DFT results

carbon dioxide (CO$_2$) in Ima2 by GGA-PBE → hole mass (harmonic mean over directions) 2.847 m_e
indium aluminum gallium nitride (In$_3$AlGa$_2$N$_6$) in P31m by GGA-PBEsol → hole mass (harmonic mean over directions) 0.252 m_e
La2GeBr2 in R-3m, on the lattice of La2GeI2 by LDA (VWN) (remark: doubtful) → hole mass (harmonic mean over directions) 0.944 m_e
BP in R-3m by LDA → hole mass (harmonic mean over directions) 0.266 m_e
manganese(II,III) oxide (Mn$_3$O$_4$) in Fdd2 by GGA-PBEsol (remark: doubtful) → hole mass (harmonic mean over directions) 3.334 m_e
HfZrN$_2$Br$_2$, free-standing 2D crystal, +3% uniaxial strain in its plane, at right angles to a shortest lattice vector by GGA-PBE → hole mass (harmonic mean over directions) 1.271 m_e
sodium lanthanum zirconium oxide (NaLaZr$_2$O$_6$) in Amm2 by r²SCAN → hole mass (harmonic mean over directions) 1.479 m_e
InGaS2 in P-3m1 by PBE+D3(BJ) → hole mass (harmonic mean over directions) 0.315 m_e, shear modulus (Hill average) 18.37 GPa, Young's modulus (Hill average) 46.14 GPa, elastic constant C11 87.98 GPa, elastic constant C12 26.25 GPa
Li2SbPO6 in R-3 by GGA-PBEsol → hole mass (harmonic mean over directions) 2.182 m_e, shear modulus (Hill average) 118.5 GPa, Young's modulus (Hill average) 291.2 GPa, elastic constant C11 338.5 GPa, elastic constant C12 63.54 GPa
MgZn2O3 in C2/m, +1.6% uniaxial strain along [100] by GGA-PBE → hole mass (harmonic mean over directions) 1.249 m_e
GeBiSbTe₄, 2D slab by GGA-PBEsol → hole mass (harmonic mean over directions) 0.377 m_e
cesium manganese selenide (Cs$_2$MnSe$_2$) in Ibam, on the lattice of Cs2MnTe2 by r²SCAN (remark: doubtful) → hole mass (harmonic mean over directions) 1.935 m_e
Y2O3 in P21/m, +1.5% biaxial strain in the (010) plane by GGA-PBE → hole mass (harmonic mean over directions) 1.231 m_e
cesium platinum selenide (CsPt$_2$Se$_3$) in R-3m by GGA-PBE → hole mass (harmonic mean over directions) 1.127 m_e
Zn$_4$S$_3$O in Cm, -1.2% biaxial strain in the (010) plane by GGA-PBEsol → hole mass (harmonic mean over directions) 0.365 m_e, energy relative to the unstrained cell 2.228 meV/atom, mean in-plane stress, positive in tension -1.668 GPa
lithium niobium sulfide (LiNbS$_3$) in R3c, -1.5% biaxial strain in the (0001) plane by r2SCAN+D3(BJ)-ATM → hole mass (harmonic mean over directions) 0.721 m_e, energy relative to the unstrained cell 2.710 meV/atom, mean in-plane stress, positive in tension -1.540 GPa
chalcopyrite zinc silicon arsenide, -3% biaxial strain in the (100) plane, other dimensions held by PBEsol+U → hole mass (harmonic mean over directions) 0.185 m_e, energy relative to the unstrained cell 22.20 meV/atom, mean in-plane stress, positive in tension -5.867 GPa
Bi$_3$InS$_3$Se$_3$ in R3m by PBE+D3(BJ) → hole mass (harmonic mean over directions) 0.584 m_e
GaAlO3 in Cm, +2.25% biaxial strain in the (001) plane, other dimensions held by GGA-PBEsol (remark: doubtful) → hole mass (harmonic mean over directions) 5.327 m_e
SnGeSe$_2$ in Pmc2$_1$, +1% biaxial strain in the (001) plane, other dimensions held by LDA → hole mass (harmonic mean over directions) 0.346 m_e, energy relative to the unstrained cell 1.529 meV/atom, mean in-plane stress, positive in tension 1.000 GPa
hafnium zirconium sulfide (Hf$_2$ZrS$_6$) in C2/m, +1% biaxial strain in the (001) plane by LDA → hole mass (harmonic mean over directions) 0.629 m_e
defect chalcopyrite zinc thiogallate in I-4, -1% biaxial strain in the (001) plane by r²SCAN → hole mass (harmonic mean over directions) 0.482 m_e, energy relative to the unstrained cell 1.097 meV/atom, mean in-plane stress, positive in tension -0.756 GPa
wurtzite gallium arsenide in P6$_3$mc by LDA → hole mass (harmonic mean over directions) 0.082 m_e [measured: GaAs (phase not stated): hole mass 0.082 m_e (4 K)]
K3TaO8 in I-42m, -1.5% biaxial strain in the (001) plane by GGA-PBEsol (remark: doubtful) → hole mass (harmonic mean over directions) 3.554 m_e